Simulation summary

| Crystal | Space group | Case | measured | Functional | Remark | Result |
|---|---|---|---|---|---|---|
| In2Ga3As5(11-20) | R3m, #160 | 6.2 Å thick film | Ga0.6In0.4As (alloy, F-43m): band gap = 0.9 eV (polycrystal, direct, n-type, extrapolated to 0 K, optical absorption) | DFT-PBE | - | calculated minimum vertical band gap 0.635 eV |
| GaBSb2 | R3m, #160 | - | - | DFT-PBEsol | - | mean atomic volume 22.9 Å³/atom |
| In3Al3SbP3As2 | Cm | - | - | MACE-MPA-0+D3(BJ) (machine-learned potential) | - | Voigt–Reuss–Hill shear modulus 29.47 GPa; E_Hill 77.89 GPa; largest normal-mode wavenumber at the simulation cell's Brillouin-zone center 420.6 cm⁻¹; enthalpy of mixing ΔH_mix from the Cm end members In3Al3P4As2 and In3Al3Sb4As2 6.912 meV per atom; VRH Poisson's ratio 0.321; Vickers hardness (empirical model) 4.450 GPa |
| LaCu3Ni2 | Cmmm, #65 | - | LaCu3Ni2 (Haucke compound, P6/mmm): band gap = 0 eV (a metal, no gap) | SCAN | - | calculated band-gap energy 0.00 eV |
| MgPb3O4 | P4mm, #99 | Sb at the Pb position (Sb_Pb) (site 3 of 3), on 1 of 12 sublattice sites | - | rev-vdW-DF2 | - | a-axis lattice constant 4.016 Å; average bond length at the dopant site (4 nearest neighbors) 2.091 Å; relative change in mean atomic volume -3.014 % |
| Pt4SeS7 | P3m1, #156 | two-dimensional (2D) nanosheet, 1 layer thick | - | DFT-PBE | doubtful | valence band maximum below the vacuum level 6.32 eV |
| BiSbSeTe2 | C2/m | sheet, 2 layers | - | PBE+D3(BJ) | - | calculated band-gap energy 0.44 eV |
| PtPdSi | I-4m2, #119 | - | - | PET-OMAD-S (machine-learned potential) | doubtful | Voigt–Reuss–Hill shear modulus 40.28 GPa; E_Hill 113.1 GPa; elastic stiffness constant C11 255.1 GPa; elastic stiffness constant C12 159.6 GPa; elastic stiffness constant C13 173.6 GPa; elastic stiffness constant C33 245.3 GPa |
| PbCdSnTe3 | P3m1 | neutral Sn-on-Te antisite (next to 3 Pb and 3 Sn), 24-atom cell | - | rSCAN | - | electronic DOS in a window of about ±0.4 eV centered on the Fermi energy 0.288 states/eV per atom |
| hexagonal gallium mononitride(10-10) | - | 5.6 Å thick film | - | DFT-PBE | - | avg. NN distance r_NN 1.861 Å; z_max − z_min of the slab's atomic positions 3.692 Å; smallest interatomic separation 1.835 Å |
| Cu3NbSeS3 | R3m, #160 | - | - | DFT-PBE | - | electron effective mass m* 1.23 m0 |
| Sn4S7Se | P1, #1 | - | - | HSE06@PBE | - | calculated widest band gap in the vicinity of the Fermi level 1.767 eV; calculated energy gap between occupied and unoccupied states 1.767 eV |
| In2GaP3(100) | Imm2, #44 | 4.0 Å thick film | - | PET-OMAD-S (machine-learned potential) | - | surface formation energy 0.61 J/m2 |
| zinc blende iron mononitride(110) | - | 4.4 Å thick film | - | DFT-PBEsol | doubtful | avg. NN distance r_NN 1.752 Å; z_max − z_min of the slab's atomic positions 3.053 Å; smallest interatomic separation 1.731 Å |
| Ge3Si(010) | Imm2, #44 | hydrogen-terminated film, 13.1 Å thick | - | HSE06@PBE | - | calculated minimum vertical band gap 1.040 eV |
| ScInGa2O6(10-10) | P-3m1, #164 | 8.6 Å thick film | - | DFT-PBEsol | - | E_vac − E_CBM 4.51 eV |
| zinc orthosilicate-II | - | Sn at the Si position (Sn_Si), on 1 of 4 sublattice sites | - | DFT-PBEsol | - | a-axis lattice constant 7.082 Å; lattice parameter c 6.618 Å; average bond length at the dopant site (4 nearest neighbors) 1.958 Å; relative change in mean atomic volume 4.209 % |
| PtTe | R-3m, #166 | neutral Te self-interstitial (Te_i), 28 atoms per supercell | - | DFT-PBE | - | electronic DOS in a window of about ±0.4 eV centered on the Fermi energy 0.448 states/eV per atom |
| Ga3PAs2 | P6_3mc, #186 | - | - | HSE06@PBE | - | calculated minimum vertical band gap 1.524 eV |
| InAl4 | I4/mmm, #139 | neutral In self-interstitial (In_i), 25 atoms per supercell | - | DFT-PBE | - | largest displacement of a host atom 1.117 Å |
| MgZnW2O8 | P2, #3 | N at the O position (N_O) (site 4 of 4), on 1 of 16 sublattice sites | - | DFT-PBE | - | calculated widest band gap in the vicinity of the Fermi level 2.234 eV; calculated energy gap between occupied and unoccupied states 0.460 eV |
| SnGeSi2O8 | Cmm2 | - | - | DFT (r2SCAN) | - | a-axis lattice constant 6.123 Å; length of lattice vector b 6.266 Å; lattice parameter c 5.755 Å |
| VSiC2 | P3m1 | Al substituting for Si, 1 in 9 | - | DFT (LDA) | - | electronic DOS in a window of about ±0.4 eV centered on the Fermi energy 0.540 states/eV per atom; spin polarization ratio near the Fermi energy 15.31 %; maximum local spin moment 0.536 μ_B |
| yttrium(III) nitride | F-43m, #216 | neutral N self-interstitial (N_i), 32-atom cell, Y-rich growth conditions | - | DFT-PBE | - | formation energy 4.80 eV |
| In2AlAs3 | I-4m2, #119 | neutral As vacancy (V_As) (next to 4 In), 30-atom cell, chemical potentials of the pure elements | - | MACE-MPA-0 (machine-learned potential) | - | formation energy 1.83 eV |
| GeSi2N4(010) | P2_1/m, #11 | 4.5 Å thick film | - | DFT (LDA) | - | calculated minimum vertical band gap 0.721 eV |
| Ge2SbAuTe5(11-20) | P3m1, #156 | 4.2 Å thick film | - | DFT-PBE | - | E_vac − E_CBM 4.00 eV |
| Mo4S3Se5 | P3m1 | Sc substituting for Mo (site 2 of 4), 1 in 12 | - | MACE-MPA-0+D3(BJ) (machine-learned potential) | - | substitutional energy -0.68 eV |
| GeSi5 | I-4m2, #119 | - | - | PET-MAD-S 1.6 (machine-learned potential) | - | mean atomic volume 20.6 Å³/atom |
| Ga3P2As | P3m1, #156 | neutral P-on-Ga antisite (P_Ga) (next to 3 As and 1 P), 24-atom cell, chemical potentials of the pure elements | - | DFT-PBEsol | doubtful | formation energy 2.32 eV |
| LuTlSe2 | R-3m | neutral Cu interstitial, 28-atom cell, from the pure elements | - | DFT-PBEsol | - | formation energy 1.76 eV |
| D022 titanium trialuminide(100) | I4/mmm, #139 | 7.6 Å thick film | - | WC | - | vacuum work function 4.37 eV |